W2C in No. 162, bound O–vacancy pair, with the vacancy on the C site,, symmetry-distinct C site of lowest energy, 4 O–W and 2 O–C contacts | RPBE on rescaled r2SCAN geometries (remark: not checked against measurements; includes the vacancy's move to another kind of site) | binding energy of interstitial O to the vacancy (positive if they attract, without zero-point energy) 0.74 eV | binding energy of interstitial O to the vacancy (positive if they attract, with zero-point energy from r2SCAN) 0.72 eV
ZrB2 in P6/mmm, O trapped at a vacancy of Zr, O next to 2 B | DFT-r2SCAN (remark: not checked against measurements) | binding energy of interstitial O to the vacancy (positive if they attract, without zero-point energy) 1.68 eV | binding energy of interstitial O to the vacancy (positive if they attract, with zero-point energy) 1.71 eV
NiSi in Pnma, O trapped at a vacancy of Ni, O next to 3 Si | PBEsol on rescaled r2SCAN geometries (remark: not checked against measurements) | binding energy of interstitial O to the vacancy (positive if they attract, without zero-point energy) 2.13 eV | binding energy of interstitial O to the vacancy (positive if they attract, with zero-point energy from r2SCAN) 2.13 eV
TiC in No. 225, bound O–vacancy pair, with the vacancy on the C site,, nearest neighbors of O: 6 Ti | RPBE on rescaled r2SCAN geometries (remark: not checked against measurements) | binding energy of interstitial O to the vacancy (positive if they attract, without zero-point energy) 3.56 eV | binding energy of interstitial O to the vacancy (positive if they attract, with zero-point energy from r2SCAN) 3.56 eV